orthorhombic W₂CrMo₃ (Amm2, No. 38)
functional: DFT (r2SCAN)
mean separation ⟨d⟩ between molybdenum and its 14 closest neighbors: 2.875 Å

orthorhombic Ta₃MoRu₄Au₄ (Imm2, No. 44)
functional: DFT (r2SCAN)
mean separation ⟨d⟩ between molybdenum and its 14 closest neighbors: 2.934 Å

orthorhombic Nb₂Mo₃Si (Cmmm, No. 65)
functional: DFT (r2SCAN)
mean separation ⟨d⟩ between molybdenum and its 14 closest neighbors: 2.922 Å